Compound; Symmetry; Case; Theory; Remark; Electron work function [eV]
Ti2In2N; R-3m; (11-20) surface, 10.9 Å film; SG4; -; 3.62
Sc5Ru4In; P4/mmm; (101) surface, 12.6 Å film; HISS; -; 3.62
Hf2ZrS4Se2; -; neutral Zr vacancy in a sheet, 36-atom cell; SCAN; -; 6.60
TiAuAl; F-43m; (110) surface, 8.5 Å film; DFT-LDA; -; 3.91
InPt3Rh; #63; (001) slab, 5.9 Å film; r2SCAN+D3(BJ)-ATM; -; 5.12
GaRh3; #221; (111) slab, 6.6 Å film; r2SCAN meta-GGA; -; 4.88
NiHf2AsP; #194; (10-10) slab, 13.0 Å film; r2SCAN meta-GGA; -; 3.88
Lu2CAt2; #164; 2D form, 1 layer; r2SCAN+SOC; doubtful; 3.85